Within r2SCAN+U, K<sub>2</sub>WF<sub>7</sub> (P2<sub>1</sub>, No. 4) (element: K) is found to have an average binding energy of interstitial K of 3.10 eV/atom, an average K insertion potential vs. K metal of 3.10 V, a volumetric swelling on potassium uptake of -3.1 %, a number of K atoms inserted per formula unit of 1 and an energy above the convex hull of competing phases when fully loaded with potassium of -48 meV/atom.